Relaxed structures from a DFT study of Re on Mg's site in MgZnSe2 (P-4m2)

They can include metastable forms and reference structures, such as a clean host or a free molecule. Learned potentials proposed many of the starting structures, and made any amorphous part.

A periodic cell (Mg11ReSe24Zn12, charge +2, net moment 1 μB), relaxed in DD-RSH-CAM:
48
Lattice="-4.0806 -8.1612 -5.8158 4.0806 -8.1612 5.8158 -8.1612 4.0806 5.8158" pbc="T T T"
Zn -6.215 -6.158 -2.882
Se -2.064 -12.199 -1.521
Se -6.1 -8.181 -1.529
Se -2.037 -8.17 -1.499
Se -6.153 -4.108 -1.546
Se -2.08 -4.136 -1.541
Mg -4.108 -12.202 -0.006
Mg -4.082 -8.18 0.022
Mg -8.138 -4.095 0.035
Mg -4.12 -4.123 -0.016
Se -0.012 -14.415 1.42
Se 0 -1.916 1.411
Se 0.018 -10.217 1.535
Se -8.131 -6.143 1.488
Se -4.066 -6.135 1.504
Se 0.033 -6.101 1.522
Se -4.098 -2.061 1.461
Se -8.145 -2.031 1.471
Se -4.091 -10.213 1.552
Zn -2.036 -10.2 2.918
Zn -6.137 -10.086 2.889
Zn -10.102 -6.082 2.915
Zn -6.091 -6.101 2.904
Zn -2.033 -6.111 2.89
Zn -10.114 -2.098 2.904
Zn -6.118 -2.062 2.891
Zn -2.133 -2.027 2.899
Se -1.966 -8.15 4.283
Se -6.091 -8.128 4.329
Se -6.12 -4.075 4.298
Se -2.016 -4.055 4.255
Se -6.108 -0.022 4.3
Se -6.26 -12.235 4.365
Se 2.188 -8.16 4.357
Mg -8.172 -0.046 5.737
Mg -8.156 -8.118 5.758
Mg -4.015 -8.149 5.785
Mg -8.135 -4.082 5.826
Mg -4.061 -4.068 5.765
Mg -4.063 -0.013 5.796
Mg -0.003 -8.146 5.865
Se -4.066 -6.103 7.298
Se -0.037 -6.083 7.323
Se -4.057 -2.05 7.314
Zn -6.075 -6.23 8.668
Zn -2.073 -6.205 8.697
Zn -6.075 -1.934 8.67
Re -4.079 -4.084 11.62

A periodic cell (Mg11ReSe24Zn12, charge +1), relaxed in DD-RSH-CAM:
48
Lattice="-4.0806 -8.1612 -5.8158 4.0806 -8.1612 5.8158 -8.1612 4.0806 5.8158" pbc="T T T"
Zn -6.162 -6.154 -2.905
Se -2.061 -12.204 -1.525
Se -6.111 -8.172 -1.513
Se -2.042 -8.161 -1.498
Se -6.141 -4.107 -1.532
Se -2.069 -4.112 -1.536
Mg -4.094 -12.223 0
Mg -4.085 -8.178 0.021
Mg -8.155 -4.091 0.023
Mg -4.104 -4.105 -0.01
Se -0.014 -14.373 1.423
Se -0.007 -1.945 1.419
Se -4.094 -10.216 1.545
Se 0.008 -10.209 1.534
Se -8.15 -6.133 1.503
Se -4.073 -6.13 1.509
Se 0.024 -6.108 1.524
Se -4.09 -2.057 1.489
Se -8.153 -2.038 1.494
Zn -6.144 -10.163 2.91
Zn -2.043 -10.202 2.922
Zn -10.171 -6.082 2.898
Zn -6.108 -6.117 2.909
Zn -2.035 -6.117 2.901
Zn -10.17 -2.076 2.894
Zn -6.118 -2.054 2.903
Zn -2.079 -2.021 2.897
Se -6.105 -8.152 4.319
Se -1.996 -8.155 4.303
Se -6.12 -4.082 4.305
Se -2.02 -4.06 4.272
Se -6.116 -0.012 4.304
Se -6.228 -12.243 4.378
Se 2.139 -8.153 4.373
Mg -4.048 -8.159 5.803
Re 4.076 -8.16 5.815
Mg -8.163 -8.133 5.777
Mg -8.148 -4.08 5.826
Mg -4.064 -4.072 5.784
Mg -8.173 -0.023 5.768
Mg -4.075 -0.006 5.809
Mg 0 -8.151 5.861
Se -4.081 -6.11 7.307
Se -0.033 -6.095 7.339
Se -4.072 -2.048 7.319
Zn -6.094 -6.156 8.708
Zn -2.081 -6.157 8.721
Zn -6.089 -1.989 8.711

A periodic cell (Mg11ReSe24Zn12, charge -1, net moment 2 μB), relaxed in DD-RSH-CAM with forces of up to 0.12 eV/Å left:
48
Lattice="-4.0806 -8.1612 -5.8158 4.0806 -8.1612 5.8158 -8.1612 4.0806 5.8158" pbc="T T T"
Zn -2.096 -10.188 -2.907
Zn -6.057 -6.131 -2.897
Zn -2.051 -6.119 -2.892
Se -2.032 -12.27 -1.536
Se -6.131 -8.159 -1.459
Se -2.024 -8.158 -1.476
Se -6.135 -4.084 -1.474
Se -2.059 -4.062 -1.504
Mg -4.044 -12.265 0.005
Mg -4.07 -8.157 0.009
Mg 0.007 -8.169 0.019
Mg -8.237 -4.069 -0.011
Mg -4.086 -4.066 0.019
Mg -0.024 -3.971 0.012
Se 0.034 -14.384 1.517
Se -0.023 -10.265 1.453
Se -4.048 -10.208 1.497
Se -8.187 -6.101 1.515
Se -4.077 -6.118 1.524
Se -0.014 -6.081 1.466
Se -8.164 -2.035 1.509
Se -4.079 -2.041 1.542
Se -0.035 -1.924 1.514
Zn -6.112 -10.218 2.878
Zn -2.016 -10.218 2.924
Zn -6.141 -6.114 2.906
Zn -2.019 -6.137 2.918
Zn -6.134 -2.013 2.915
Zn -2.016 -2.034 2.938
Se 2.024 -8.203 4.211
Se -6.174 -12.211 4.292
Se -6.11 -8.168 4.289
Se -1.983 -8.173 4.326
Se -6.123 -4.071 4.312
Se -2.019 -4.1 4.329
Se -6.146 0.038 4.306
Mg -8.155 -8.278 5.802
Mg -4.058 -8.183 5.785
Mg 0.11 -8.173 5.838
Re 4 -8.152 5.764
Mg -4.073 -4.087 5.807
Mg -4.111 0.031 5.815
Se -4.069 -6.143 7.28
Se 0.038 -6.128 7.336
Se -4.076 -2.029 7.28
Zn -6.133 -6.146 8.658
Zn -2.033 -6.066 8.708
Zn -6.124 -2.069 8.681

A periodic cell (Mg11ReSe24Zn12, charge -1, net moment 4 μB), relaxed in DD-RSH-CAM:
48
Lattice="-4.0806 -8.1612 -5.8158 4.0806 -8.1612 5.8158 -8.1612 4.0806 5.8158" pbc="T T T"
Zn -2.073 -10.209 -2.901
Zn -6.087 -6.105 -2.895
Zn -2.06 -6.106 -2.9
Se -2.028 -12.271 -1.522
Se -6.125 -8.153 -1.483
Se -2.035 -8.158 -1.501
Se -6.147 -4.068 -1.462
Se -2.052 -4.058 -1.501
Mg -4.048 -12.262 0.003
Mg -4.073 -8.155 0.002
Mg -0.004 -8.168 0.008
Mg -8.178 -8.14 -0.001
Mg -8.238 -4.071 -0.002
Mg -4.083 -4.067 0.014
Mg -0.013 -3.985 -0.006
Se -0.013 -10.253 1.447
Se 0.005 -14.302 1.544
Se -4.053 -10.204 1.49
Se -8.178 -6.108 1.515
Se -4.076 -6.116 1.519
Se -0.021 -6.086 1.451
Se -8.171 -2.033 1.513
Se -4.069 -2.037 1.534
Se -0.007 -2.01 1.54
Zn -6.109 -10.231 2.894
Zn -2.014 -10.219 2.908
Zn -6.134 -6.116 2.907
Zn -2.017 -6.131 2.914
Zn -6.128 -2.021 2.908
Zn -2.011 -2.044 2.929
Se 2.018 -8.174 4.215
Se -6.151 -12.237 4.284
Se -6.108 -8.171 4.288
Se -1.994 -8.175 4.316
Se -6.121 -4.072 4.312
Se -2.032 -4.1 4.336
Se -6.132 0.022 4.302
Mg -8.153 -8.265 5.793
Mg -4.062 -8.176 5.79
Mg 0.093 -8.171 5.82
Re 4.017 -8.153 5.779
Mg -4.079 -4.088 5.824
Se -4.073 -6.144 7.299
Se 0.032 -6.136 7.322
Se -4.079 -2.029 7.299
Zn -6.137 -6.129 8.683
Zn -2.025 -6.085 8.713
Zn -6.14 -2.057 8.687

A periodic cell (Mg11ReSe24Zn12, charge -2, net moment 3 μB), relaxed in DD-RSH-CAM with forces of up to 0.15 eV/Å left:
48
Lattice="-4.0806 -8.1612 -5.8158 4.0806 -8.1612 5.8158 -8.1612 4.0806 5.8158" pbc="T T T"
Se -3.851 -5.988 -3.916
Zn -6.178 -6.941 -3.71
Zn -2.05 -10.164 -2.924
Se -6.227 -4.169 -1.562
Se -2.071 -12.218 -1.528
Se -6.133 -8.205 -1.53
Se -1.939 -8.198 -1.4
Se -1.995 -4.057 -1.386
Mg -4.208 -4.058 -0.083
Mg -8.224 -4.027 -0.061
Mg -4.092 -12.225 0.008
Mg -8.135 -8.1 -0.01
Mg -4.083 -8.131 -0.044
Re -0.543 -15.734 0.076
Mg 0.071 -8.236 0.125
Mg 0.04 -3.936 0.115
Se -0.052 -10.416 1.382
Se -4.072 -10.167 1.491
Se -8.137 -6.064 1.512
Se -4.066 -6.091 1.484
Se 0.027 -6.086 1.488
Se -8.038 -2.026 1.531
Se -4.027 -2.025 1.481
Se 0.068 -1.803 1.452
Zn 1.942 -10.386 2.789
Zn -1.937 -2.055 2.848
Zn -2.009 -10.298 2.932
Zn -6.093 -10.218 2.938
Zn -2.01 -6.17 2.906
Zn -6.092 -6.092 2.915
Zn -6.007 -1.997 2.932
Zn -9.931 -2.056 3.084
Se 1.948 -8.262 4.096
Se -1.954 -8.196 4.309
Se -6.061 -8.142 4.302
Se -6.091 -4.052 4.344
Se -2.031 -4.1 4.273
Se -6.129 0.051 4.35
Se -6.387 -12.104 4.488
Mg -8.153 -8.661 5.676
Mg -4.002 -8.166 5.802
Mg -4.039 -4.066 5.833
Mg 0.14 -8.06 5.862
Se -4.123 -6.129 7.31
Se -4.051 -1.996 7.302
Se -0.273 -6.027 7.374
Zn -6.066 -2.022 8.749
Zn -2.203 -5.96 8.89

A periodic cell (Mg11ReSe24Zn12, net moment 1 μB), relaxed in DD-RSH-CAM with forces of up to 0.14 eV/Å left:
48
Lattice="-4.0806 -8.1612 -5.8158 4.0806 -8.1612 5.8158 -8.1612 4.0806 5.8158" pbc="T T T"
Zn -2.022 -10.179 -2.863
Zn -6.101 -6.14 -2.893
Se -2.03 -12.256 -1.507
Se -6.124 -8.164 -1.479
Se -6.16 -4.096 -1.493
Se -2.055 -4.061 -1.495
Se -2.025 -8.162 -1.446
Mg -4.066 -12.25 0.001
Mg -4.086 -8.174 0.031
Mg -8.239 -4.085 0.003
Mg -4.105 -4.081 0.001
Mg -0.003 -4.001 -0.006
Se 0.065 -14.366 1.54
Se -4.09 -10.226 1.529
Se -0.015 -10.243 1.485
Se -8.172 -6.118 1.512
Se -4.081 -6.119 1.514
Se 0.003 -6.077 1.48
Se -8.163 -2.042 1.5
Se -4.067 -2.035 1.503
Se 0.05 -1.918 1.496
Zn -6.153 -10.223 2.905
Zn -2.035 -10.221 2.914
Zn -6.127 -6.123 2.908
Zn -2.026 -6.118 2.895
Zn -6.12 -2.036 2.895
Zn -2.018 -2.014 2.9
Zn -10.157 -2.051 2.968
Se 2.064 -8.185 4.205
Se -6.116 -8.176 4.298
Se -1.997 -8.164 4.292
Se -6.122 -4.077 4.299
Se -2.01 -4.068 4.285
Se -6.137 0.013 4.29
Se -6.26 -12.253 4.354
Mg -8.146 -8.227 5.815
Mg -4.057 -8.189 5.777
Mg 0.048 -8.16 5.803
Re 3.974 -8.13 5.797
Mg -8.134 -4.08 5.844
Mg -4.065 -4.078 5.775
Mg -4.107 0.023 5.803
Se -4.068 -6.135 7.256
Se 0.013 -6.126 7.329
Se -4.074 -2.035 7.275
Zn -6.106 -6.168 8.648
Zn -2.063 -6.109 8.701
Zn -6.107 -2.015 8.668

A periodic cell (Mg11ReSe24Zn12, net moment 5 μB), relaxed in DD-RSH-CAM with forces of up to 0.15 eV/Å left:
48
Lattice="-4.0806 -8.1612 -5.8158 4.0806 -8.1612 5.8158 -8.1612 4.0806 5.8158" pbc="T T T"
Zn -2.016 -10.201 -2.872
Zn -6.13 -6.113 -2.878
Se -2.026 -12.263 -1.505
Se -6.121 -8.16 -1.496
Se -2.03 -8.161 -1.488
Se -6.142 -4.073 -1.478
Se -2.039 -4.061 -1.499
Mg -4.068 -12.251 -0.002
Mg -4.078 -8.162 0.009
Mg -8.203 -4.08 0.008
Mg -4.085 -4.078 0.003
Se -4.071 -10.207 1.498
Se -0.011 -10.225 1.475
Se -8.167 -6.118 1.511
Se -4.079 -6.118 1.509
Se -0.009 -6.096 1.469
Se -8.166 -2.039 1.507
Se -4.067 -2.035 1.508
Se 0.013 -14.253 1.577
Se 0.017 -2.052 1.558
Zn -6.123 -10.203 2.883
Zn -2.033 -10.215 2.907
Zn -6.121 -6.123 2.906
Zn -2.029 -6.121 2.899
Zn -10.17 -2.038 2.948
Zn -6.117 -2.037 2.897
Zn -2.041 -2.039 2.924
Se 1.99 -8.166 4.208
Se -6.118 -12.25 4.267
Se -6.12 -8.175 4.294
Se -2.028 -8.166 4.298
Se -6.117 -4.078 4.3
Se -2.032 -4.089 4.313
Se -6.124 0.009 4.293
Mg -8.149 -8.203 5.807
Mg -4.073 -8.178 5.791
Mg 0.023 -8.168 5.804
Re 4 -8.134 5.805
Mg -8.145 -4.082 5.823
Mg -4.075 -4.085 5.802
Mg -8.158 0.046 5.804
Mg -4.092 0.013 5.808
Se -4.076 -6.135 7.293
Se 0.021 -6.135 7.312
Se -4.079 -2.038 7.298
Zn -6.123 -6.157 8.67
Zn -2.037 -6.131 8.688
Zn -6.128 -2.013 8.674

A periodic cell (Mg11ReSe24Zn12, charge -3, net moment 2 μB), relaxed in DD-RSH-CAM with forces of up to 0.15 eV/Å left:
48
Lattice="-4.0806 -8.1612 -5.8158 4.0806 -8.1612 5.8158 -8.1612 4.0806 5.8158" pbc="T T T"
Zn -2.081 -10.222 -2.865
Zn -6.374 -6.112 -2.737
Se -2.028 -4.064 -1.577
Se -2.026 -12.262 -1.506
Se -2.021 -8.129 -1.546
Se -6.149 -8.197 -1.418
Se -6.226 -4.025 -1.41
Mg -4.028 -4.045 -0.115
Mg -4.022 -8.23 0.017
Mg -0.094 -3.894 -0.024
Mg -4.015 -12.188 0.083
Mg -8.167 -8.144 0.109
Mg -8.381 -3.994 0.055
Se 0.035 -10.226 1.44
Se -4.026 -6.083 1.434
Se -0.024 -6.044 1.425
Se 0.076 -1.804 1.427
Se -3.979 -2.047 1.497
Se -7.977 -1.946 1.516
Se -4.163 -10.189 1.581
Se -8.144 -6.072 1.551
Se -0.315 -14.142 1.733
Zn -10.278 -3.005 1.942
Zn -2.056 -10.256 2.79
Zn 1.97 -6.151 2.896
Zn -2.011 -6.107 2.889
Zn -6.053 -6.025 2.858
Zn -6.008 -2.017 2.921
Zn -1.907 -2.004 2.858
Zn 2.017 -10.162 2.985
Zn -7.052 -10.242 3.845
Se -6.028 -12.545 4.134
Se -1.911 -8.175 4.247
Se -6.021 -7.985 4.285
Se -1.968 -4.058 4.309
Se -6.046 -4.036 4.333
Se 2.256 -8.096 4.354
Se -6.112 -0.056 4.395
Mg -3.987 -8.178 5.737
Re -7.74 -11.75 5.81
Mg -8.061 -8.38 5.79
Mg 0.171 -8.192 5.751
Mg -8.156 -4.072 5.774
Mg -4 -4.042 5.853
Se -4.158 -6.143 7.241
Se -0.086 -6.186 7.272
Se -4.104 -2.033 7.374
Zn -2.155 -6.354 8.61

A periodic cell (Mg11ReSe24Zn12, charge +1, net moment 2 μB), relaxed in DD-RSH-CAM with forces of up to 0.11 eV/Å left:
48
Lattice="-4.0806 -8.1612 -5.8158 4.0806 -8.1612 5.8158 -8.1612 4.0806 5.8158" pbc="T T T"
Zn -6.162 -6.144 -2.858
Se -2.04 -12.245 -1.504
Se -6.119 -8.166 -1.473
Se -6.184 -4.095 -1.493
Se -2.074 -4.076 -1.489
Se -2.03 -8.169 -1.433
Mg -4.082 -12.232 0.003
Mg -8.244 -4.086 0.022
Mg -4.13 -4.094 0.012
Mg -4.089 -8.177 0.051
Se -0.012 -10.258 1.489
Se -4.092 -10.228 1.547
Se -8.165 -6.122 1.508
Se -4.08 -6.123 1.522
Se 0.011 -6.07 1.485
Se -8.161 -2.033 1.489
Se -4.075 -2.033 1.489
Se 0.034 -1.871 1.495
Se 0.065 -14.401 1.572
Zn -6.157 -10.168 2.891
Zn -2.032 -10.218 2.919
Zn -6.121 -6.116 2.914
Zn -2.026 -6.113 2.893
Zn -6.122 -2.043 2.893
Zn -2.073 -2.007 2.92
Zn -10.141 -6.088 2.963
Zn -10.102 -2.066 2.996
Se 2.128 -8.207 4.193
Se -6.307 -12.253 4.34
Se -6.108 -8.167 4.314
Se -1.96 -8.16 4.287
Se -6.126 -4.073 4.3
Se -2.006 -4.061 4.275
Se -6.139 0.004 4.298
Mg -8.147 -8.225 5.8
Mg -4.026 -8.182 5.763
Mg 0.059 -8.155 5.815
Re 3.974 -8.105 5.806
Mg -8.128 -4.084 5.848
Mg -4.063 -4.073 5.758
Mg -4.105 0.018 5.804
Mg -8.173 0.071 5.794
Se -4.064 -6.13 7.245
Se 0.002 -6.114 7.323
Se -4.072 -2.04 7.274
Zn -6.096 -6.231 8.614
Zn -6.096 -1.972 8.647
Zn -2.074 -6.163 8.681

A periodic cell (Mg11ReSe24Zn12, charge +1, net moment 4 μB), relaxed in DD-RSH-CAM:
48
Lattice="-4.0806 -8.1612 -5.8158 4.0806 -8.1612 5.8158 -8.1612 4.0806 5.8158" pbc="T T T"
Zn -2.025 -10.173 -2.882
Zn -6.13 -6.159 -2.888
Se -2.048 -12.262 -1.529
Se -6.131 -8.159 -1.468
Se -2.027 -8.176 -1.461
Se -6.149 -4.106 -1.523
Se -2.061 -4.099 -1.482
Mg -4.075 -12.24 -0.003
Mg -4.08 -8.154 0.023
Mg -8.205 -4.065 -0.009
Mg -4.121 -4.093 0.01
Mg -0.015 -4.032 0.004
Se 0.119 -14.381 1.547
Se -0.007 -10.267 1.478
Se -4.057 -10.207 1.497
Se -8.195 -6.098 1.498
Se -4.088 -6.118 1.517
Se 0.018 -6.097 1.51
Se -8.139 -2.024 1.482
Se -4.11 -2.042 1.504
Se -0.113 -1.929 1.552
Zn -6.115 -10.099 2.828
Zn -2.029 -10.217 2.911
Zn -6.138 -6.087 2.901
Zn -2.038 -6.125 2.895
Zn -6.132 -2.016 2.918
Zn -10.061 -2.066 2.992
Zn -2.166 -2.038 2.989
Se -6.207 -12.135 4.27
Se 2.107 -8.283 4.255
Se -1.978 -8.169 4.287
Se -6.104 -8.132 4.294
Se -6.131 -4.057 4.307
Se -2.029 -4.098 4.311
Se -6.145 0.045 4.314
Mg -8.147 -8.218 5.77
Mg -4.038 -8.163 5.769
Mg 0.037 -8.171 5.824
Re 4.059 -8.152 5.809
Mg -8.135 -4.091 5.846
Mg -4.082 -4.084 5.786
Mg -4.111 0.025 5.819
Se -4.064 -6.128 7.279
Se 0.015 -6.116 7.324
Se -4.079 -2.039 7.284
Zn -6.11 -6.258 8.622
Zn -2.06 -6.11 8.7
Zn -6.087 -2.042 8.69

A periodic cell (Mg11ReSe24Zn12, charge +1, net moment 4 μB), relaxed in DD-RSH-CAM with forces of up to 0.13 eV/Å left:
48
Lattice="-4.0806 -8.1612 -5.8158 4.0806 -8.1612 5.8158 -8.1612 4.0806 5.8158" pbc="T T T"
Zn -2.031 -6.138 -2.872
Zn -6.25 -6.105 -2.802
Se -2.032 -12.226 -1.476
Se -6.116 -8.165 -1.48
Se -6.18 -4.056 -1.467
Se -2.077 -4.054 -1.521
Se -2.037 -8.142 -1.448
Re -0.007 -16.305 0.002
Mg 0.003 -12.266 0.024
Mg -4.091 -12.218 0
Mg -4.089 -8.183 0.048
Mg -8.231 -4.108 0.028
Mg -4.11 -4.094 0.01
Se 0.005 -10.206 1.523
Se -8.132 -6.148 1.506
Se -4.073 -6.128 1.517
Se -0.007 -6.059 1.47
Se -8.197 -2.051 1.495
Se -4.057 -2.03 1.478
Se 0.14 -1.955 1.533
Se -0.118 -14.349 1.576
Se -4.098 -10.226 1.555
Zn -6.167 -10.215 2.904
Zn -2.039 -10.193 2.925
Zn -6.101 -6.155 2.92
Zn -2.028 -6.108 2.897
Zn -6.124 -2.084 2.874
Zn -2.04 -1.993 2.896
Zn -10.063 -6.093 3.005
Se 2.121 -8.043 4.238
Se -6.211 -12.392 4.264
Se -6.13 -8.209 4.328
Se -1.984 -8.145 4.301
Se -6.122 -4.102 4.293
Se -2.005 -4.045 4.262
Se -6.126 -0.047 4.282
Mg -4.051 -8.192 5.776
Mg 0.058 -8.148 5.802
Mg -8.13 -4.067 5.836
Mg -4.059 -4.077 5.753
Mg -4.094 -0.01 5.8
Mg -8.167 0.053 5.763
Se -4.091 -6.13 7.247
Se -0.004 -6.113 7.295
Se -4.076 -2.054 7.282
Zn -2.063 -6.264 8.612
Zn -6.12 -1.903 8.623
Zn -6.086 -6.124 8.68

A periodic cell (Mg11ReSe24Zn12, charge -1), relaxed in DD-RSH-CAM with forces of up to 0.18 eV/Å left:
48
Lattice="-4.0806 -8.1612 -5.8158 4.0806 -8.1612 5.8158 -8.1612 4.0806 5.8158" pbc="T T T"
Zn -6.015 -6.156 -2.953
Zn -2.084 -10.141 -2.93
Zn -2.074 -6.184 -2.926
Se -2.043 -12.211 -1.524
Se -6.103 -8.164 -1.483
Se -6.131 -4.114 -1.505
Se -2.054 -4.112 -1.527
Se -2.011 -8.165 -1.432
Mg -0.007 -12.399 -0.005
Mg -4.057 -12.254 0.015
Mg -4.073 -8.183 0.04
Mg -8.146 -8.137 0.012
Mg -8.2 -4.087 0.013
Mg -4.083 -4.073 -0.001
Mg -0.015 -3.921 -0.012
Mg 0.033 -8.164 0.054
Se 0.048 -14.503 1.41
Se 0.007 -6.034 1.45
Se 0.045 -1.812 1.397
Se -0.005 -10.291 1.456
Se -8.137 -6.114 1.539
Se -4.064 -6.116 1.522
Se -8.129 -2.051 1.532
Se -4.056 -2.045 1.53
Se -4.091 -10.23 1.556
Zn -2.008 -10.228 2.911
Zn -6.105 -6.127 2.935
Zn -1.997 -6.113 2.901
Zn -6.098 -2.028 2.935
Zn -1.934 -1.998 2.853
Zn -6.126 -10.289 3.009
Se 1.787 -8.17 4.052
Se -6.105 -8.176 4.328
Se -2.014 -8.165 4.307
Se -6.097 -4.079 4.34
Se -1.997 -4.053 4.286
Se -6.109 0.022 4.326
Se -6.298 -12.235 4.521
Re 3.665 -8.152 5.548
Mg -4.054 -8.188 5.819
Mg -4.034 -4.076 5.808
Mg 0.011 -8.142 5.88
Se -4.018 -6.129 7.3
Se -4.027 -2.033 7.31
Se 0.005 -6.099 7.382
Zn -6.085 -6.219 8.647
Zn -6.087 -1.95 8.661
Zn -2.037 -6.021 8.824

A periodic cell (Mg11ReSe24Zn12, charge -1, net moment 4 μB), relaxed in DD-RSH-CAM with forces of up to 0.28 eV/Å left:
48
Lattice="-4.0806 -8.1612 -5.8158 4.0806 -8.1612 5.8158 -8.1612 4.0806 5.8158" pbc="T T T"
Zn -6.044 -6.117 -2.967
Zn -2.091 -6.137 -2.974
Se -2.099 -4.086 -1.562
Se -1.995 -12.25 -1.477
Se -6.111 -8.112 -1.468
Se -2.012 -8.114 -1.453
Se -6.155 -4.089 -1.5
Mg -8.271 -4.064 -0.056
Mg -4.053 -12.227 0.02
Mg -4.071 -8.155 0.033
Mg -8.169 -8.105 -0.01
Mg 0.028 -8.146 0.045
Mg -4.105 -4.066 0.002
Re -0.542 -0.453 -0.046
Se 0.005 -14.511 1.415
Se -0.022 -10.281 1.425
Se -0.02 -6.001 1.396
Se -4.062 -10.193 1.543
Se -8.141 -6.075 1.518
Se -4.045 -6.104 1.532
Se -8.163 -2.043 1.487
Se -4.075 -2.041 1.533
Se 0.051 -2.129 1.751
Zn -1.99 -10.194 2.931
Zn -6.097 -6.107 2.918
Zn -1.975 -6.125 2.922
Zn -6.133 -2.019 2.901
Zn -6.118 -10.246 2.959
Zn -10.087 -6.083 3.028
Zn -2.066 -2.01 2.981
Se 1.917 -8.122 3.98
Se -6.082 -8.156 4.31
Se -1.897 -8.157 4.345
Se -6.113 -4.062 4.322
Se -6.123 0.033 4.294
Se -6.326 -12.224 4.394
Se -2.032 -4.089 4.35
Mg -8.208 0.23 5.73
Mg -8.113 -8.327 5.836
Mg -3.996 -8.182 5.767
Mg -4.076 -4.079 5.832
Mg 0.263 -8.136 5.876
Se -4.039 -6.153 7.276
Se -4.039 -1.994 7.277
Se 0.01 -6.088 7.354
Zn -6.108 -6.179 8.619
Zn -6.132 -1.904 8.583
Zn -2.047 -6.032 8.769

A periodic cell (Mg11ReSe24Zn12, charge -2, net moment 1 μB), relaxed in DD-RSH-CAM:
48
Lattice="-4.0806 -8.1612 -5.8158 4.0806 -8.1612 5.8158 -8.1612 4.0806 5.8158" pbc="T T T"
Zn -2.161 -6.173 -2.988
Zn -2.1 -10.156 -2.943
Zn -6.084 -6.087 -2.919
Se -2.05 -12.242 -1.571
Se -2.128 -4.095 -1.58
Se -2.044 -8.152 -1.478
Se -6.109 -8.126 -1.474
Se -6.138 -4.059 -1.452
Mg -0.105 -3.849 -0.062
Mg -4.036 -12.259 0.031
Mg -4.079 -8.169 0.042
Mg -8.162 -8.1 -0.019
Mg -8.257 -4.076 -0.035
Mg -4.091 -4.067 0.049
Mg -0.02 -8.164 0.054
Se -0.083 -14.492 1.408
Se -0.046 -10.323 1.398
Se -0.068 -5.987 1.374
Se -8.147 -6.09 1.532
Se -8.19 -2.058 1.52
Se -0.042 -1.877 1.499
Se -4.028 -10.211 1.553
Se -4.034 -6.13 1.563
Se -4.125 -2.087 1.62
Zn -6.099 -6.137 2.938
Zn -2.009 -2.018 2.917
Zn -6.082 -10.287 2.98
Zn -1.962 -10.149 2.979
Zn -1.955 -6.191 2.996
Zn -6.176 -2.047 2.963
Se 1.862 -8.117 3.819
Se -6.064 -8.19 4.333
Se -1.999 -4.093 4.343
Se -6.159 0.029 4.337
Se -6.338 -12.234 4.45
Se -1.784 -8.178 4.425
Se -6.129 -4.101 4.374
Re 3.477 -8.243 5.614
Mg -8.176 -8.35 5.76
Mg -3.924 -8.221 5.754
Mg -4.045 -4.092 5.834
Mg 0.809 -8.181 6.184
Se -4.012 -6.186 7.259
Se -3.982 -1.992 7.257
Se -0.02 -6.078 7.407
Zn -6.111 -1.905 8.505
Zn -6.103 -6.212 8.569
Zn -2.057 -6.028 8.805

A periodic cell (Mg11ReSe24Zn12, charge -2, net moment 3 μB), relaxed in DD-RSH-CAM:
48
Lattice="-4.0806 -8.1612 -5.8158 4.0806 -8.1612 5.8158 -8.1612 4.0806 5.8158" pbc="T T T"
Zn -2.123 -6.122 -2.962
Zn -2.054 -10.175 -2.91
Zn -6.089 -6.081 -2.925
Se -2.034 -12.261 -1.555
Se -2.12 -4.053 -1.565
Se -6.108 -8.126 -1.478
Se -2.049 -8.136 -1.49
Se -6.151 -4.062 -1.454
Mg -0.099 -3.862 -0.058
Mg -4.035 -12.268 0.025
Mg -4.08 -8.167 0.04
Mg -0.027 -8.157 0.038
Mg -8.162 -8.103 -0.022
Mg -8.273 -4.071 -0.041
Mg -4.097 -4.061 0.044
Se -0.068 -10.306 1.378
Se -0.073 -5.997 1.368
Se -0.04 -14.417 1.465
Se -4.034 -10.215 1.542
Se -8.14 -6.088 1.523
Se -8.185 -2.051 1.514
Se -4.034 -6.126 1.557
Se -4.138 -2.085 1.615
Se 0 -1.95 1.562
Zn -6.097 -6.135 2.931
Zn -2.026 -2.021 2.911
Zn -6.088 -10.292 2.969
Zn -1.972 -10.151 2.973
Zn -1.958 -6.189 2.99
Zn -6.179 -2.047 2.963
Se 1.883 -8.13 3.825
Se -6.065 -8.192 4.32
Se -2.005 -4.088 4.339
Se -6.16 0.029 4.334
Se -6.338 -12.238 4.43
Se -1.79 -8.179 4.419
Se -6.13 -4.104 4.369
Re 3.467 -8.293 5.696
Mg -3.932 -8.216 5.746
Mg -8.162 -8.335 5.767
Mg -4.049 -4.094 5.835
Mg 0.789 -8.194 6.145
Se -4.02 -6.187 7.255
Se -3.994 -1.993 7.254
Se -0.021 -6.091 7.394
Zn -6.128 -6.189 8.544
Zn -6.126 -1.93 8.514
Zn -2.054 -6.03 8.792

A periodic cell (Mg11ReSe24Zn12, net moment 3 μB), relaxed in DD-RSH-CAM with forces of up to 0.17 eV/Å left:
48
Lattice="-4.0806 -8.1612 -5.8158 4.0806 -8.1612 5.8158 -8.1612 4.0806 5.8158" pbc="T T T"
Zn -2.079 -6.123 -2.88
Zn -6.204 -6.088 -2.824
Se -2.028 -12.241 -1.488
Se -6.123 -8.153 -1.476
Se -2.031 -8.148 -1.458
Se -6.176 -4.047 -1.452
Se -2.066 -4.038 -1.517
Re -0.013 -16.297 -0.002
Mg 0.003 -12.298 0.021
Mg -4.076 -12.232 -0.002
Mg -4.084 -8.172 0.03
Mg -8.256 -4.106 0.018
Mg -4.098 -4.076 0.012
Se -4.089 -10.218 1.533
Se 0.001 -10.219 1.502
Se -8.14 -6.142 1.513
Se -4.074 -6.123 1.517
Se -0.018 -6.062 1.456
Se -8.201 -2.055 1.51
Se -4.051 -2.025 1.501
Se 0.114 -1.962 1.537
Se -0.097 -14.327 1.581
Zn -6.157 -10.27 2.907
Zn -2.033 -10.202 2.913
Zn -6.109 -6.161 2.922
Zn -2.024 -6.113 2.903
Zn -6.124 -2.073 2.879
Zn -1.987 -1.997 2.893
Zn -10.118 -6.108 2.977
Se 2.092 -8.065 4.227
Se -6.192 -12.368 4.26
Se -6.125 -8.22 4.313
Se -1.989 -8.155 4.304
Se -6.119 -4.103 4.298
Se -2.012 -4.056 4.281
Se -6.128 -0.036 4.283
Mg -4.056 -8.203 5.78
Mg 0.079 -8.153 5.794
Mg -8.139 -4.073 5.833
Mg -4.061 -4.084 5.774
Mg -4.099 -0.002 5.803
Mg -8.164 0.086 5.781
Se -4.084 -6.145 7.253
Se 0.008 -6.121 7.298
Se -4.082 -2.048 7.28
Zn -2.049 -6.214 8.639
Zn -6.137 -1.953 8.641
Zn -6.096 -6.081 8.691
